| Formula | Symmetry | System | Theory | Remark | Result |
|---|---|---|---|---|---|
| ZnCd3Se4 | I-42m | - | PBE+D3(BJ) | doubtful | static dielectric constant 19.3 |
| Cu2PdSc | P4/mmm, tetragonal | - | revTPSS | - | density of states within about 0.2 eV of the Fermi energy 0.818 states/eV per atom; mean Fermi velocity ⟨vF⟩ 3.155 10⁵ m/s |
| BiNbS2Se2 | - | 2D sheet, +3% equibiaxial in-plane strain | DFT-PBE | doubtful | electron affinity 5.14 eV |
| ordered Sn1.5Ge1.5N4 | Pm, monoclinic | +0.75% (001) biaxial strain | DFT-PBEsol | - | atomic volume 14.4 Å^3/atom |
| Cd2S3Te3Zn4 | Cm, monoclinic | +3% (001) biaxial strain | Stillinger-Weber (force field) | - | strain energy 14.41 meV atom⁻¹; average in-plane normal stress (+ tensile, − compressive) 2.917 GPa |
| Mg5ZnO6 | P-6m2 | - | r2SCAN+D4 | - | directionally averaged hole effective mass (harmonic mean) 2.921 mₑ |
| HfSiC2 | R3m | at 9 GPa | GW (G₀W₀@PBE) | - | calculated band gap Eg 1.60 eV |
| CoFe3NiPt | P3m1, trigonal | -2.25% (0001) biaxial strain | EAM (force field) | - | strain energy 15.85 meV atom⁻¹; average in-plane normal stress (+ tensile, − compressive) -10.07 GPa |